{"formula": "ordered RhSn0.5Si0.5", "sg": "P21/c", "xc": "r2SCAN", "N(EF) with SOC [per eV per atom]": 0.40}
{"formula": "Hf5Ge3B", "sg": "P63/mcm", "xc": "r2SCAN", "ratio of absorption cross-section to particle volume for a small sphere suspended in water at wavelengths of 400 to 700 nm [μm²/μm³]": 10, "ratio of absorption cross-section to particle volume for a small sphere suspended in water at wavelengths of 700 to 1350 nm [μm²/μm³]": 6.4}
{"formula": "francium sodium cadmium sulfide FrNaCdS2", "sg": "I-4m2", "xc": "r²SCAN+rVV10", "effective mass of holes in the a–b plane [m_0]": 2.9, "hole effective mass along c [m_0]": 0.72}
{"formula": "intermetallic Ca3Pd7Cu2", "sg": "R-3m", "xc": "r2SCAN", "calculated band gap Eg [eV]": 0.00}
{"formula": "intermetallic Ba5PdAu4", "sg": "P4/mmm", "xc": "r2SCAN", "unscreened plasma energy of the conduction electrons [eV]": 4.51, "smallest principal Drude plasma energy ħω_p [eV]": 4.19, "lowest plasmon energy [eV]": 8.83, "total solar absorptance of an opaque surface [%]": 50, "visible light transmittance of a 10 nm film [%]": 43, "width of the hyperbolic region [eV]": 0.00}
{"formula": "Ba2Cu2CoAmO7", "sg": "Pmm2", "xc": "r²SCAN+U", "magnetic moment per atom [Bohr magnetons per atom]": 0.00}
{"formula": "hafnium cobalt silicide Hf6CoSi2", "sg": "P-62m", "xc": "r2SCAN", "intensity reflection coefficient at 450 nm [%]": 49, "intensity reflection coefficient at 550 nm [%]": 51, "intensity reflection coefficient at 633 nm [%]": 53, "intensity reflection coefficient at 650 nm [%]": 54}
{"formula": "calcium yttrium scandium telluride Ca3Y2ScTe6", "sg": "C2/m", "xc": "r²SCAN+rVV10", "interband ε2 at 3 eV": 3.2, "interband ε2 at 5 eV": 9.2}
{"formula": "vanadium antimonate (VSbO4)", "sg": "Pnna", "xc": "r2SCAN", "electron DOS effective mass [m_0]": 6.1, "effective density of states in the conduction band at 300 K [per cm³]": 3.7e+20, "spacing of the two lowest CBs [eV]": 0.00, "effective mass of holes [m_0]": 1.9, "mdh* [m_0]": 3.2, "valence band effective density of states Nv at 300 K [per cm³]": 1.4e+20}
{"formula": "intermetallic Ca3In3Ga8", "sg": "Immm", "xc": "r2SCAN", "Re εr at 633 nm wavelength": -7.1, "ε2 at 633 nm": 31}
{"formula": "MgCrSnCl6", "sg": "Cc", "xc": "r²SCAN+U+rVV10", "Vzz at the Mg nucleus [×10²¹ V/m²]": 0.60, "(Vxx − Vyy)/Vzz at the Mg site": 0.19, "Mg quadrupolar coupling constant CQ (absolute value) [MHz]": 2.91, "highest zero-field quadrupole resonance frequency of the Mg nuclei [MHz]": 0.866, "Vzz at the Cr nucleus [×10²¹ V/m²]": -7.15, "(Vxx − Vyy)/Vzz at the Cr site": 0.19}
{"formula": "cesium silver palladium bromide Cs2AgPdBr5", "sg": "P4/mmm", "xc": "r²SCAN+rVV10", "calculated band gap Eg [eV]": 0.37}
{"formula": "intermetallic La2RuPt", "sg": "P4/mmm", "xc": "r2SCAN", "N(EF) with SOC [per eV per atom]": 0.27, "cohesive energy with SOC [eV atom⁻¹]": 5.36}
{"formula": "vanadium monoarsenide (VAs)", "sg": "P-6m2", "xc": "r2SCAN", "ρλ along the worst axis [×10⁻¹⁶ Ω m²]": 48.2}
{"formula": "barium tin sulfide Ba2SnS5", "sg": "P21/c", "xc": "r²SCAN+rVV10", "average Bader charge of Ba [e]": 1.51, "average Bader charge of Sn [e]": 1.54, "average Bader charge of S [e]": -0.91}
{"formula": "iridium zinc boride IrZnB", "sg": "P21/m", "xc": "r2SCAN", "average Bader charge of Ir [e]": -0.55, "average Bader charge of Zn [e]": 0.43, "average Bader charge of B [e]": 0.12}